We ran harmonic transition-state theory on optB88-vdW//rev-vdW-DF2 on the reaction CH2C(CH2)CH2O* → tmm* + O* on Ru(10-15) (tmm: trimethylenemethane) (remark: the same calculation in rev-vdW-DF2 missed its lab check on barriers) and found that its log10 of the forward rate constant in s⁻¹ at 200 °C is 5.7, its log10 of the forward rate constant in s⁻¹ at 300 °C is 7.0, its log10 of the forward rate constant in s⁻¹ at 400 °C is 7.9 and its log10 of the reverse rate constant in s⁻¹ at 300 °C, per site at unit coverages is -3.8.